LDA run on Zr2Sn3S7Se3 (Cm), sheet, 2 layers finished: calculated band gap = 0.76 eV
HSE06 run on HfZr3Nb, thin film exposing the (010) face, ca. 14 Å thick, in the ordered crystal's own setting, outermost Zr sites occupied by Ti finished: calculated band gap = 0.00 eV
LC-ωPBE+SOC run on In2Al3Ga3Te4S4 (Cm) finished: calculated band gap = 4.41 eV
HSE06 run on CaZn (Pm-3m), (110) surface plane, d_slab = 20.4 Å finished: calculated band gap = 0.00 eV
PBEsol run on PtPdNi2 (R-3m), (11-20) surface plane, d_slab = 4.0 Å finished: calculated band gap = 0.00 eV
r²SCAN+SOC run on Ga3AlPSb3 (P3m1), (11-20) surface plane, d_slab = 10.5 Å finished: calculated band gap = 0.97 eV
optPBE-vdW run on MnFeAl2 (Fm-3m) finished: calculated band gap = 0.00 eV
HSE06 run on Ta4NbW5 (P4/mmm), (101) surface, 9.4 Å film finished: calculated band gap = 0.00 eV
HSEsol run on La3Rh4Ga2 (C2/m), (010) surface plane, d_slab = 8.4 Å finished: calculated band gap = 0.00 eV
HSE06 run on InBN2 (I-42d), (110) surface plane, d_slab = 7.9 Å finished: calculated band gap = 1.85 eV
r2SCAN run on Ba5Mg4Ga, thin film exposing the (110) face, approximately 9 Å thick, {110} in cubic notation, with aluminum replacing the outermost gallium finished: calculated band gap = 0.00 eV
PBEsol run on Sc2PdCu (P4/mmm), (110) surface plane, d_slab = 6.9 Å finished: calculated band gap = 0.00 eV
HSEsol run on Zr4AgAu3Zn8 (Imm2) finished: calculated band gap = 0.00 eV
HSE06 run on KIrS2 (R-3m), (11-20) surface plane, d_slab = 9.3 Å finished: calculated band gap = 1.19 eV
DD-r²SCANH run on ZnCdO4 (P2_1/c) finished: calculated band gap = 4.67 eV
HSE06 run on Pt2NiAg, thin film exposing the (11-20) face, thickness ≈ 8 Å, Zn substituted for the outermost Ag finished: calculated band gap = 0.00 eV